Relaxed structures from a DFT study of W on Si's site at the C core of the 90° Shockley partial in SiC (F-43m)

They can include metastable forms and reference structures, such as a clean host or a free molecule. Learned potentials proposed many of the starting structures, and made any amorphous part.

The defect in the dipole's cell (C288Si287W, net moment 2 μB), relaxed in r2SCAN:
576
Lattice="15.0888 -15.1411 0.0158 16.9147 15.1411 -0.0209 0 0 12.3218" pbc="T T T"
Si 17.458 -12.285 0.011
C 12.054 -10.414 0.01
Si 13.836 -9.779 0.01
C 8.448 -7.869 0.017
C 13.821 -7.885 0.007
Si 15.605 -7.258 0.007
C 15.639 -5.371 0.007
C 20.927 -5.385 0.009
Si 22.699 -4.794 0.025
Si 6.6 -4.69 0.011
Si 17.423 -4.746 0.006
C 17.518 -2.866 0.004
C 22.752 -2.904 0.029
C 27.846 -2.918 0.005
C 6.523 -2.801 0.006
C 12.193 -2.823 0.002
Si 2.873 -2.193 0.011
Si 14.03 -2.199 0.004
Si 19.306 -2.249 0.003
C 2.614 -0.307 0.032
C 14.288 -0.316 0.005
Si 0.81 0.322 0.003
Si 6.049 0.362 0.017
C 16.278 2.21 0.001
C 27.268 2.16 0.004
C 21.716 2.29 -0.003
Si 18.08 2.843 0.001
Si 29.044 2.831 -0.007
Si 12.824 2.897 0.002
C 18.155 4.736 0.004
C 23.565 4.714 0.029
C 12.868 4.763 0.006
Si 25.36 5.348 0.005
Si 14.63 5.377 0.004
Si 19.949 5.366 0.007
C 9.341 7.239 -0.002
C 14.637 7.255 0.006
C 19.966 7.263 0.003
Si 11.105 7.849 0.019
Si 16.401 7.889 0
Si 21.755 7.895 0.007
C 11.082 9.712 0.046
C 16.363 9.776 -0.005
C 21.73 9.795 -0.004
Si 12.828 10.354 0.004
Si 18.127 10.412 -0.008
C 18.03 12.301 -0.016
Si 14.471 12.908 -0.019
Si 10.912 0.5 0.139
Si 23.569 2.799 0.073
Si 24.521 -2.327 0.167
C 25.045 -0.501 0.596
Si 8.812 0.505 1.167
C 26.587 -0.493 1.31
C 9.409 -2.73 1.449
C 13.053 -12.934 1.545
Si 14.814 -12.295 1.55
C 14.738 -10.406 1.549
C 20.031 -10.368 1.531
Si 16.506 -9.773 1.548
C 11.131 -7.884 1.547
C 16.49 -7.887 1.547
C 21.776 -7.885 1.539
Si 12.93 -7.253 1.549
Si 18.26 -7.255 1.546
C 12.964 -5.352 1.549
C 18.289 -5.375 1.546
C 7.55 -5.292 1.548
Si 9.367 -4.658 1.509
Si 14.769 -4.732 1.548
C 20.142 -2.882 1.547
Si 11.336 -2.151 1.528
Si 16.687 -2.209 1.544
C 16.913 -0.32 1.539
Si 18.734 0.305 1.517
Si 30.176 0.313 1.509
C 3.26 2.229 1.533
C 13.647 2.218 1.543
C 18.963 2.2 1.534
C 8.448 2.318 1.467
Si 15.425 2.849 1.543
Si 4.982 2.903 1.517
Si 10.2 2.945 1.526
C 15.496 4.736 1.544
C 26.247 4.673 1.539
C 10.22 4.793 1.539
Si 6.697 5.399 1.509
Si 11.99 5.378 1.545
Si 17.275 5.37 1.543
C 17.291 7.261 1.541
Si 13.748 7.872 1.546
Si 19.07 7.897 1.541
C 13.715 9.748 1.547
C 19.04 9.792 1.536
Si 15.463 10.395 1.535
Si 20.82 10.435 1.535
C 15.371 12.281 1.522
Si 17.109 12.932 1.522
C 16.888 14.823 1.518
Si 11.133 -9.8 1.552
Si 23.547 -7.298 1.551
Si 7.546 -7.223 1.559
C 23.543 -5.45 1.56
Si 20.064 -4.762 1.55
Si 25.292 -4.841 1.623
C 3.824 -2.81 1.555
C 14.872 -2.839 1.551
Si 21.913 -2.289 1.566
Si 26.964 -2.33 1.55
Si 5.609 -2.142 1.568
C 22.167 -0.404 1.553
C 5.335 -0.256 1.614
C 11.753 -0.3 1.591
Si 3.48 0.344 1.564
Si 13.497 0.327 1.561
Si 26.274 2.733 1.552
Si 20.794 2.835 1.552
C 20.842 4.737 1.555
Si 22.656 5.343 1.57
C 11.99 7.241 1.556
C 22.668 7.263 1.55
C 25.263 -2.997 1.71
C 24.391 2.117 1.66
Si 23.927 0.241 1.876
C 9.09 -0.276 2.894
Si 8.6 -2.103 3.022
C 29.28 -0.336 3.007
Si 21.327 0.276 3.046
Si 27.405 0.266 2.957
Si 7.578 2.946 3.015
C 7.58 4.8 3.043
C 15.715 -12.926 3.088
Si 17.464 -12.286 3.093
C 12.052 -10.42 3.089
C 17.395 -10.403 3.088
Si 13.835 -9.782 3.088
Si 19.149 -9.762 3.082
C 8.442 -7.88 3.096
C 13.823 -7.887 3.087
C 19.131 -7.891 3.085
Si 15.608 -7.257 3.086
Si 20.895 -7.279 3.083
Si 10.237 -7.228 3.084
C 15.644 -5.367 3.086
C 20.903 -5.423 3.088
C 10.256 -5.301 3.072
Si 22.67 -4.856 3.096
Si 12.08 -4.704 3.088
Si 17.43 -4.737 3.086
Si 6.652 -4.633 3.094
C 22.676 -3.033 3.096
C 27.85 -2.904 3.096
C 12.162 -2.806 3.098
C 17.531 -2.85 3.084
C 6.645 -2.666 3.092
Si 2.866 -2.196 3.088
Si 14.02 -2.192 3.094
Si 19.321 -2.226 3.083
C 2.623 -0.305 3.087
C 14.287 -0.309 3.117
C 19.535 -0.337 3.069
Si 0.823 0.324 3.07
Si 10.862 0.346 3.093
Si 16.091 0.323 3.094
C 11.014 2.236 3.061
C 16.283 2.212 3.082
C 21.656 2.164 3.104
C 27.246 2.166 3.063
C 5.822 2.351 3.069
Si 18.085 2.843 3.077
Si 29.035 2.821 3.06
Si 12.789 2.853 3.078
C 12.847 4.733 3.084
C 18.158 4.739 3.082
C 23.546 4.688 3.129
Si 25.353 5.333 3.086
Si 9.343 5.396 3.074
Si 14.619 5.362 3.083
Si 19.952 5.373 3.089
C 9.339 7.249 3.083
C 14.629 7.244 3.084
C 19.974 7.276 3.084
Si 11.108 7.843 3.101
Si 16.396 7.883 3.081
Si 21.77 7.913 3.086
C 11.093 9.696 3.126
C 16.36 9.771 3.075
C 21.761 9.835 3.076
Si 12.828 10.357 3.091
Si 18.123 10.41 3.073
C 18.025 12.298 3.063
Si 14.466 12.917 3.052
Si 6.013 0.501 3.216
Si 23.533 2.764 3.188
Si 24.355 -2.353 3.263
C 23.847 -0.519 3.737
Si 8.105 0.51 4.252
C 22.308 -0.503 4.415
C 26.741 -0.381 4.539
C 13.039 -12.938 4.621
Si 14.809 -12.3 4.627
C 14.735 -10.409 4.629
C 20.029 -10.365 4.632
Si 11.15 -9.779 4.629
Si 16.504 -9.774 4.628
C 11.14 -7.872 4.623
C 16.489 -7.888 4.627
C 21.779 -7.884 4.623
Si 18.259 -7.256 4.624
Si 23.549 -7.29 4.639
Si 7.543 -7.228 4.637
Si 12.935 -7.248 4.626
C 12.971 -5.352 4.623
C 18.287 -5.377 4.626
C 23.548 -5.437 4.646
C 7.548 -5.298 4.633
Si 20.061 -4.769 4.625
Si 9.364 -4.662 4.624
Si 14.775 -4.73 4.626
C 20.136 -2.894 4.625
C 3.806 -2.829 4.623
C 14.883 -2.842 4.627
C 9.401 -2.734 4.62
Si 21.908 -2.332 4.613
Si 26.962 -2.274 4.625
Si 16.695 -2.205 4.625
Si 5.574 -2.143 4.629
C 16.932 -0.319 4.627
Si 3.417 0.336 4.646
Si 18.733 0.315 4.612
Si 30.154 0.31 4.568
C 3.253 2.229 4.622
C 13.634 2.221 4.623
C 18.946 2.207 4.622
C 8.437 2.319 4.551
Si 15.421 2.847 4.62
Si 20.772 2.828 4.627
Si 26.34 2.809 4.636
Si 4.978 2.909 4.621
Si 10.194 2.899 4.599
C 15.492 4.735 4.623
C 20.837 4.728 4.63
C 26.279 4.714 4.621
C 10.216 4.764 4.609
Si 22.646 5.346 4.65
Si 6.699 5.397 4.595
Si 11.984 5.367 4.626
Si 17.273 5.367 4.622
C 11.988 7.232 4.636
C 17.288 7.258 4.621
C 22.663 7.264 4.631
Si 13.748 7.865 4.626
Si 19.067 7.893 4.622
C 13.717 9.74 4.624
C 19.035 9.785 4.614
Si 15.463 10.397 4.614
Si 20.813 10.426 4.614
C 15.371 12.287 4.599
Si 17.11 12.934 4.6
C 16.889 14.825 4.583
Si 25.303 -4.832 4.68
C 25.282 -2.98 4.731
Si 11.293 -2.154 4.653
C 5.162 -0.282 4.682
C 11.57 -0.27 4.697
Si 13.431 0.339 4.652
C 24.559 2.142 4.74
Si 24.998 0.257 4.946
C 7.823 -0.284 5.962
Si 21.513 0.263 6.042
Si 8.318 -2.137 6.094
C 19.632 -0.337 6.108
C 29.363 -0.339 6.123
Si 27.571 0.263 6.076
C 21.688 2.163 6.14
C 5.873 2.256 6.145
Si 7.587 2.932 6.103
C 7.579 4.787 6.129
Si 9.345 5.382 6.149
C 18.029 12.302 6.145
Si 14.473 12.907 6.139
C 15.709 -12.926 6.17
Si 17.458 -12.285 6.172
C 12.054 -10.413 6.171
C 17.395 -10.398 6.169
Si 13.837 -9.777 6.171
Si 19.148 -9.744 6.164
C 8.442 -7.879 6.178
C 13.824 -7.882 6.168
C 19.138 -7.87 6.165
Si 15.609 -7.254 6.168
Si 20.907 -7.257 6.163
Si 10.241 -7.238 6.165
C 15.645 -5.364 6.168
C 20.929 -5.383 6.168
C 10.271 -5.326 6.152
Si 22.703 -4.792 6.182
Si 6.599 -4.692 6.172
Si 12.09 -4.715 6.164
Si 17.433 -4.734 6.166
C 22.758 -2.906 6.182
C 27.85 -2.919 6.161
C 6.523 -2.802 6.167
C 12.193 -2.823 6.163
C 17.539 -2.845 6.165
Si 2.873 -2.193 6.172
Si 14.032 -2.198 6.166
Si 19.338 -2.221 6.157
C 2.614 -0.307 6.193
C 14.29 -0.314 6.168
Si 0.81 0.323 6.164
Si 16.089 0.323 6.157
Si 6.049 0.361 6.178
C 16.276 2.212 6.162
C 27.269 2.158 6.164
C 11.07 2.345 6.155
Si 18.077 2.845 6.16
Si 23.544 2.76 6.224
Si 29.045 2.831 6.153
Si 12.823 2.898 6.163
C 18.152 4.736 6.164
C 23.548 4.686 6.189
C 12.867 4.763 6.167
Si 25.351 5.334 6.165
Si 14.628 5.378 6.165
Si 19.947 5.361 6.168
C 9.342 7.235 6.158
C 14.636 7.255 6.167
C 19.964 7.259 6.164
Si 11.106 7.845 6.178
Si 16.399 7.889 6.161
Si 21.754 7.892 6.168
C 11.086 9.706 6.202
C 16.362 9.776 6.156
C 21.729 9.793 6.157
Si 12.83 10.352 6.162
Si 18.126 10.413 6.153
Si 24.53 -2.33 6.319
Si 10.91 0.5 6.3
C 25.069 -0.506 6.742
Si 8.811 0.505 7.328
C 26.596 -0.498 7.47
C 9.408 -2.731 7.61
C 22.185 -0.379 7.627
C 8.447 2.318 7.628
C 13.053 -12.934 7.706
Si 14.814 -12.295 7.711
C 14.738 -10.405 7.71
C 20.031 -10.368 7.692
Si 11.132 -9.802 7.712
Si 16.506 -9.771 7.709
C 11.13 -7.885 7.708
C 16.492 -7.884 7.707
C 21.777 -7.885 7.7
Si 12.93 -7.253 7.709
Si 18.263 -7.251 7.706
Si 23.548 -7.3 7.71
Si 7.544 -7.228 7.72
C 23.547 -5.454 7.717
C 12.966 -5.352 7.71
C 18.294 -5.369 7.706
C 7.549 -5.295 7.708
Si 20.07 -4.754 7.708
Si 9.366 -4.659 7.67
Si 14.772 -4.729 7.709
C 20.155 -2.868 7.704
C 3.823 -2.81 7.716
C 14.879 -2.837 7.711
Si 21.932 -2.273 7.709
Si 26.973 -2.334 7.707
Si 11.336 -2.151 7.689
Si 16.697 -2.204 7.704
Si 5.609 -2.142 7.729
C 16.935 -0.318 7.692
Si 3.479 0.344 7.725
Si 13.495 0.328 7.721
Si 18.76 0.312 7.666
Si 30.174 0.312 7.67
C 3.26 2.229 7.694
C 13.646 2.219 7.704
C 18.959 2.201 7.694
Si 26.271 2.73 7.71
Si 20.79 2.812 7.695
Si 4.982 2.903 7.678
Si 10.199 2.945 7.687
Si 15.423 2.85 7.704
C 15.494 4.737 7.705
C 20.844 4.716 7.704
C 26.244 4.669 7.699
C 10.22 4.793 7.701
Si 22.653 5.333 7.728
Si 6.697 5.399 7.669
Si 11.989 5.378 7.707
Si 17.273 5.37 7.704
C 11.989 7.241 7.717
C 17.289 7.262 7.702
C 22.666 7.256 7.71
Si 13.748 7.872 7.708
Si 19.069 7.898 7.701
C 13.714 9.749 7.708
C 19.039 9.793 7.696
Si 15.462 10.396 7.696
Si 20.819 10.435 7.696
C 15.371 12.281 7.683
Si 17.109 12.932 7.683
C 16.887 14.823 7.678
Si 25.298 -4.85 7.777
C 5.335 -0.256 7.775
C 11.752 -0.3 7.751
C 24.386 2.108 7.811
C 25.277 -3.011 7.855
Si 23.944 0.229 7.993
C 9.09 -0.276 9.055
Si 21.346 0.276 9.144
Si 27.405 0.264 9.12
C 15.714 -12.926 9.249
C 12.051 -10.421 9.249
C 17.395 -10.402 9.248
Si 13.835 -9.782 9.249
Si 19.15 -9.762 9.243
C 13.824 -7.887 9.248
C 19.132 -7.89 9.245
Si 15.608 -7.256 9.247
Si 20.896 -7.277 9.242
Si 10.236 -7.229 9.245
C 15.646 -5.367 9.247
C 20.906 -5.419 9.247
C 10.256 -5.301 9.232
Si 22.674 -4.857 9.249
Si 12.08 -4.704 9.249
Si 17.433 -4.736 9.247
C 22.693 -3.032 9.238
C 17.537 -2.849 9.245
Si 2.866 -2.196 9.249
Si 19.329 -2.225 9.242
Si 8.599 -2.103 9.183
C 2.622 -0.305 9.248
C 19.553 -0.336 9.226
C 29.28 -0.336 9.169
Si 0.822 0.324 9.231
Si 16.094 0.323 9.247
C 11.014 2.236 9.222
C 16.284 2.211 9.241
C 27.244 2.163 9.222
C 5.821 2.351 9.23
Si 18.085 2.843 9.239
Si 29.033 2.82 9.22
Si 7.577 2.946 9.177
Si 12.789 2.853 9.239
C 12.847 4.734 9.246
C 18.158 4.738 9.241
C 7.58 4.8 9.204
Si 25.353 5.331 9.247
Si 9.343 5.396 9.236
Si 14.618 5.362 9.245
Si 19.953 5.372 9.241
C 9.339 7.249 9.244
C 14.629 7.244 9.246
C 19.974 7.275 9.238
Si 16.396 7.883 9.242
Si 21.77 7.912 9.245
C 16.359 9.771 9.237
C 21.761 9.834 9.236
Si 18.123 10.41 9.234
C 18.024 12.298 9.224
Si 14.466 12.917 9.215
Si 17.464 -12.286 9.253
C 8.442 -7.881 9.257
Si 6.651 -4.633 9.254
C 27.85 -2.904 9.259
C 12.162 -2.805 9.258
C 6.645 -2.666 9.253
Si 14.02 -2.191 9.253
C 14.288 -0.308 9.272
Si 10.862 0.346 9.253
C 21.656 2.165 9.262
Si 23.533 2.76 9.344
C 23.546 4.684 9.289
Si 11.108 7.844 9.263
C 11.092 9.696 9.288
Si 12.828 10.356 9.253
Si 24.385 -2.37 9.396
Si 6.013 0.501 9.377
C 23.916 -0.542 9.8
C 22.449 -0.531 10.431
Si 8.105 0.51 10.412
C 26.745 -0.38 10.709
Si 30.153 0.31 10.73
C 8.437 2.32 10.711
C 16.888 14.825 10.744
C 13.038 -12.938 10.782
Si 14.808 -12.3 10.788
C 14.734 -10.41 10.79
C 20.029 -10.364 10.792
Si 11.15 -9.78 10.79
Si 16.504 -9.775 10.789
C 11.14 -7.872 10.784
C 16.488 -7.889 10.788
C 21.778 -7.882 10.783
Si 18.259 -7.257 10.785
Si 23.548 -7.287 10.8
Si 7.545 -7.225 10.798
Si 12.935 -7.249 10.786
C 12.97 -5.353 10.784
C 18.288 -5.378 10.787
C 23.545 -5.432 10.807
C 7.549 -5.296 10.793
Si 20.062 -4.77 10.786
Si 25.303 -4.83 10.843
Si 9.364 -4.66 10.784
Si 14.773 -4.732 10.786
C 20.14 -2.892 10.786
C 3.806 -2.829 10.784
C 14.88 -2.844 10.786
C 9.401 -2.733 10.781
Si 21.922 -2.353 10.765
Si 26.963 -2.274 10.791
Si 11.293 -2.154 10.813
Si 16.691 -2.209 10.784
Si 5.574 -2.143 10.789
C 5.162 -0.281 10.843
C 16.921 -0.323 10.777
Si 3.417 0.336 10.807
Si 13.432 0.339 10.81
Si 18.726 0.311 10.774
C 3.253 2.229 10.783
C 13.636 2.22 10.784
C 18.949 2.208 10.785
Si 15.423 2.846 10.781
Si 20.769 2.849 10.784
Si 26.34 2.806 10.796
Si 4.978 2.909 10.782
Si 10.194 2.9 10.76
C 15.493 4.734 10.784
C 20.836 4.746 10.782
C 26.28 4.713 10.782
C 10.216 4.765 10.771
Si 6.699 5.398 10.756
Si 11.984 5.368 10.788
Si 17.275 5.366 10.783
Si 22.65 5.353 10.809
C 11.988 7.234 10.799
C 17.289 7.257 10.781
C 22.665 7.268 10.79
Si 13.748 7.866 10.788
Si 19.068 7.892 10.781
C 13.716 9.741 10.787
C 19.036 9.784 10.774
Si 15.462 10.397 10.776
Si 20.814 10.426 10.774
C 15.369 12.287 10.761
Si 17.109 12.933 10.762
C 25.28 -2.977 10.895
C 11.572 -0.27 10.857
C 24.554 2.139 10.899
Si 24.996 0.25 11.089
C 7.824 -0.283 12.122
W 21.541 0.257 12.087
Si 27.57 0.265 12.242
C 15.708 -12.926 12.331
C 17.394 -10.398 12.33
Si 19.147 -9.745 12.325
C 19.136 -7.872 12.326
Si 20.906 -7.258 12.324
Si 10.244 -7.234 12.326
C 10.273 -5.324 12.312
Si 12.09 -4.714 12.324
Si 8.319 -2.136 12.255
C 19.53 -0.387 12.29
C 29.362 -0.339 12.287
Si 16.087 0.32 12.316
C 5.873 2.256 12.306
C 11.071 2.345 12.316
Si 7.587 2.933 12.264
C 7.579 4.788 12.29
Si 9.345 5.384 12.31
